DFT results

Task: estimate the r2SCAN+rVV10 result for the bcc In (111) surface (slab thickness = 9.9 Å).
Answer: workfunction 3.95 eV
When In (I4/mmm) is measured, the work function is 4.09 eV (polycrystal, photoelectric effect).